Simulation summary

With r²SCAN+rVV10 with HSE06 band edges, we obtain for the TiO$_{2}$(112) (I4$_{1}$/amd)/cubic Bi$_{4}$Ge$_{3}$O$_{12}$(100) heterojunction a valence offset (film less substrate) of -0.17 eV.

Calculations on the interface of AlAs$_{0.5625}$Sb$_{0.4375}$ with In$_{0.4375}$Al$_{0.5625}$As, strained to InP (001) with HSE06 with spin–orbit coupling yield an electron barrier from the first layer into the second of -0.249 eV, a hole barrier from the first layer into the second of 0.224 eV, a calculated first layer's gap of 1.553 eV and a calculated second layer's gap of 1.528 eV.

Calculations on a rhombohedral Ni$_{3}$C(01-12)/orthorhombic BiNbO$_{4}$(110) junction with r²SCAN+rVV10 yield a shortest distance across of 1.88 Å and an interface dipole of 0.02 eV.

Calculations on the tetragonal CuInSe$_{2}$(103)/tetragonal AgInS$_{2}$(103) heterojunction, fit 3 with r²SCAN+rVV10 (remark: not checked against measurements) yield a valence offset (film less substrate) of 0.66 eV and a conduction offset (film less substrate) of -0.11 eV.

With a dielectric-dependent hybrid with spin–orbit coupling, we obtain for the interface of β-Al$_{0.5}$In$_{0.25}$Ga$_{1.25}$O$_{3}$ with β-Ga$_{2}$O$_{3}$, strained to β-Ga$_{2}$O$_{3}$ (010) an electron barrier from the first layer into the second of -0.230 eV, a calculated first layer's gap of 5.172 eV and a calculated second layer's gap of 5.041 eV.

Calculations on Ni(111) on B-ended Mo2B(001) (CuAl2 structure) with r²SCAN+rVV10 yield a spacing of 1.43 Å.

Calculations on Ru(0001) on CuAl2-type Ni$_{2}$B(112) with r²SCAN+rVV10 yield a work of separation of 4.80 J/m², a work of adhesion (at most twice the metal's surface energy) of 4.80 J/m², a contact angle of 61 degrees and a spacing of 1.76 Å.

Calculations on Ru(0001) on SnO(001) (litharge structure) with r²SCAN+rVV10 with HSE06 band edges yield an electron barrier of -0.05 eV.

Calculations on Fddd Ag2SO4(011) on C2/m Gd3BiO3(100) with r²SCAN+rVV10 with HSE06 band edges (remark: 4f levels left out) yield a valence offset (film less substrate) of -2.93 eV and a conduction offset (film less substrate) of -0.39 eV.

With r²SCAN+rVV10, we obtain for Ba(110) on anti-rutile-type Ti$_{2}$N(101) a work of separation of 1.66 J/m², a work of adhesion (at most twice the metal's surface energy) of 0.80 J/m², a contact angle of 0 degrees and a spacing of 2.16 Å.

Calculations on NiPt on top of HfO$_{2}$ with DFT-r2SCAN (remark: a learned potential made the glass; this method failed a lab check: effective work function on HfO₂) yield an effective work function of 4.816 eV.

Calculations on a cubic ZrIr$_{3}$(100)/tetragonal CoGa$_{3}$(001) junction with r²SCAN+rVV10 yield a work of separation of 4.87 J/m², a shortest distance across of 2.47 Å and a contact potential of 0.83 eV.

With r²SCAN+rVV10 with HSE06 band edges, we obtain for the 2D heterostructure WSeTe/WTeSe (remark: this method failed a lab check: barrier for holes) a hole barrier from the lower sheet into the upper of -0.677 eV.

With r²SCAN+rVV10 with HSE06 band edges, we obtain for Ni(001) on Pb-terminated tetragonal perovskite-type PbTiO$_{3}$(100) an electron barrier of 1.28 eV.

Calculations on amorphous MgO on GaSb with dielectric-dependent PBE0 (remark: a learned potential made the glass; this method failed its lab check) yield a calculated insulator gap of 5.660 eV.

With r²SCAN+rVV10, we obtain for Cu$_{3}$Au(111) on wolframite-type MgWO$_{4}$(010) a spacing of 2.31 Å.

Calculations on Cd(0001) on ζ-Fe2N-type W$_{2}$C(101) with r²SCAN+rVV10 yield a work of separation of 2.19 J/m², a work of adhesion (at most twice the metal's surface energy) of 0.92 J/m², a contact angle of 0 degrees and a spacing of 2.02 Å.

With r²SCAN+rVV10, we obtain for a cubic Al(111)/hexagonal Zr(0001) junction a work of separation of 3.22 J/m², a shortest distance across of 2.72 Å and a contact potential of -0.29 eV.

Calculations on the tetragonal AgGaTe$_{2}$(101)/tetragonal CdSnAs$_{2}$(101) heterojunction, fit 2 with r²SCAN+rVV10 with HSE06 band edges (remark: this method missed its lab check) yield a valence offset (film less substrate) of -0.33 eV and a conduction offset (film less substrate) of 0.53 eV.

Calculations on Ru(0001) on delafossite-type CuAlO$_{2}$(01−12) with r²SCAN+rVV10 (remark: this method failed a lab check: a work of adhesion's change between two substrates) yield a work of separation of 1.61 J/m², a work of adhesion (at most twice the metal's surface energy) of 1.61 J/m² and a contact angle of 120 degrees.

With r²SCAN+rVV10, we obtain for Fm-3m PaAs(100) on P-6m2 WC(10-10) a work of separation of 3.29 J/m², a shortest distance across of 2.62 Å and a contact potential of -2.18 eV.

With r²SCAN+rVV10 with HSE06 band edges, we obtain for R-3m Ca2AsI(0001) on P-3m1 CaMg2As2(0001) a valence offset (film less substrate) of -1.67 eV and a conduction offset (film less substrate) of -1.41 eV.

Calculations on P-6m2 MoP(10-11) on Pmn21 Cu2HgSiSe4(110) with r²SCAN+rVV10 yield a shortest distance across of 2.25 Å and an interface dipole of -0.10 eV.

With r²SCAN with HSE06 band edges, we obtain for largely disordered AlY on amorphous Al2O3 with 4.5 O/nm² between them (remark: a learned potential made the glass; doubtful) a hole barrier of 5.298 eV.